Calculated properties

1. N at the coherent interface of Ir(111) with Ru(0001), one solute atom per 0.77 nm², matched at 1:1 surface cells, rotated by 0°, Ru strained by 0.5% and 0.5%: r2SCAN (remark: not checked against measurements; an idealized interface, with no sites tried inside the Ru) impurity segregation energy at the preferred site with respect to an interstitial position in bulk Ir (negative = exothermic) -0.74 eV
2. H at the fcc Ir Σ5 (210)[001] symmetric tilt GB, replacing iridium 0.4 Å from the grain-boundary plane, one solute atom for every 0.83 nm²: r2SCAN (remark: this method missed its lab check; the solute relaxes over 1 Å off that site) segregation energy from interstitial solution in bulk iridium (negative when the solute is bound) 0.04 eV
3. H segregant at the O-terminated Ir(111)/SiO2(0001) coincidence interface (SiO2 as α-quartz), A = 0.83 nm² per solute, coincidence lattice of 13:4 surface meshes, azimuthal rotation 13.9°, SiO2 strained by -0.4% and -0.4%: PBEsol (remark: not checked against measurements; an idealized interface, with no sites tried inside the SiO2; the partner has distorted) impurity segregation energy at the preferred site with respect to an interstitial position in bulk Ir (negative = exothermic) -2.14 eV
4. interfacial B in the Ir(111)/Ta-TaN(0001) coincidence interface (Ta-terminated TaN, WC structure type), A = 1.02 nm² per solute, coincidence lattice of 16:13 surface meshes, azimuthal rotation 13.9°, TaN strained by 2.7% and 2.7%: r2SCAN (remark: not checked against measurements; an idealized interface, with no sites tried inside the TaN) impurity segregation energy at the preferred site with respect to an interstitial position in bulk Ir (negative = exothermic) -1.01 eV
5. C at the coincidence interface of Ir(111) with bcc Ta(110), one solute atom per 0.77 nm², matched at 6:5 surface cells, rotated by 19.5°, Ta strained by 0.8% and -1.3%: RPBE (remark: not checked against measurements; an idealized interface, with no sites tried inside the Ta) impurity segregation energy at the preferred site with respect to an interstitial position in bulk Ir (negative = exothermic) -2.38 eV
6. boron at the coincidence-lattice interface of iridium (111) with the nitrogen-terminated (111) face of TiN, substitution at the most open Ir site, coverage one solute per 1.02 nm², 16 and 13 surface cells matched, relative rotation 13.9°, TiN strained 0.8% and 0.8%: r2SCAN (remark: not checked against measurements; an idealized interface, with no sites tried inside the TiN; the solute relaxes over 1 Å off that site) segregation energy from interstitial solution in bulk iridium (negative when the solute is bound) -0.62 eV